compound & system & functional & remark & result \\
\hline
clean copper (111) surface & reaction MoOF4 → MoOF3* + F*, 0.88 nm² periodic slab model & r²SCAN+rVV10 & the saddle may be that of another motion & d$_{TS}$(Mo–F) of the bond cleaved in the reaction 3.76 Å; lower limit of the transition-state imaginary frequency 33 cm⁻¹; zero-point energy correction to the transition-state energy relative to the separated reactants -0.04 eV \\
(110) surface of molybdenum carrying 0.9 F per nm² on the terrace & etch step *MoF + *F → MoF2(g) (the Mo is an adatom, and takes F from the terrace), in-plane supercell area: 1.12 nm2 & r²SCAN+rVV10 & - & molybdenum-fluorine distance in the transition-state geometry, for the bond that forms 2.34 Å; Mo-F distance at the transition state, a bond that the reaction breaks, shorter of two 2.19 Å; Mo-F distance at the transition state, a bond that the reaction breaks, longer of two 4.20 Å; lower bound on the magnitude of the transition-state imaginary frequency 83 cm⁻¹ \\
clean tungsten (110) surface & reaction MoOF4 → MoOF3* + F*, 1.13 nm² periodic slab model & r²SCAN+rVV10 & other bonds change too & d$_{TS}$(Mo–F) of the bond cleaved in the reaction 2.06 Å; lower limit of the transition-state imaginary frequency 65 cm⁻¹ \\
bare Al(111) & reaction MoF6 → MoF5* + F* (dissociative adsorption), 1.10 nm² cell & r²SCAN+rVV10 & - & TS bond length of the Mo–F bond that is cleaved 2.44 Å; lower bound on the TS imaginary frequency 73 cm⁻¹ \\
bare cubic TaN(100), distorted & reaction MoF6 → MoF5* + F*, 1.54 nm² periodic slab model & r²SCAN+rVV10 & a structure isn't fully relaxed; the ideal slab's distortion is peculiar to this cell & d$_{TS}$(Mo–F) of the bond cleaved in the reaction 2.27 Å; lower limit of the transition-state imaginary frequency 168 cm⁻¹; zero-point energy correction to the transition-state energy relative to the separated reactants 0.01 eV \\
bare Pt(111) & reaction MoOF4 → MoOF3* + F*, 1.07 nm² cell & r²SCAN+rVV10 & its electronic state is in doubt & d$_{TS}$(Mo–F) of the bond cleaved in the reaction 2.84 Å; lower limit of the transition-state imaginary frequency 89 cm⁻¹ \\
pristine Ir(111) surface & reaction MoF6 → MoF5* + F* (dissociative adsorption), 1.02 nm² simulation cell & r²SCAN+rVV10 & other bonds change too & TS bond length of the Mo–F bond that is cleaved 2.68 Å; lower bound on the TS imaginary frequency 102 cm⁻¹ \\